corundum (Al₂O₃), Oᵢ–Hf_Al center, charge +2, spin 1/2, about C1 symmetry, nucleus: O with 4 Al at 1.89 to 1.95 Å, 2.27 Å from the atom with the most spin | r2SCAN on HSE06 geometries | ¹⁷O quadrupolar coupling constant C_Q: -2.42 MHz | N↑ − N↓ in the atom's Voronoi cell: 0.052 electrons
o-HfO₂ (Pca2₁), V_O–Si_Hf center, charge -1, spin 1/2, on the O site with 3 Hf at a mean 2.10 Å, about C1 symmetry, nucleus: O with 3 Hf at 2.02 to 2.09 Å, 3.05 Å from the atom with the most spin | r2SCAN on HSE06 geometries (remark: the electron may be partly the host's own; the sign means little, as η is near 1) | ¹⁷O quadrupolar coupling constant C_Q: -0.94 MHz
monoclinic ZrO2 (P21/c), La on Zr's site next to La on Zr's site, charge -1, spin 1/2, about C1 symmetry, nucleus: O with 2 Zr at 2.09 to 2.15 Å and 2 La at 2.39 to 2.40 Å, 2.52 Å from the atom with the most spin | PBEsol on HSE06 geometries (remark: this charge is never the stable one; the sign means little, as η is near 1) | ¹⁷O quadrupolar coupling constant C_Q: -1.27 MHz